Ba3V4O13 (C2/c) | DFT-r2SCAN | shear modulus: 15 GPa | Young's modulus: 41 GPa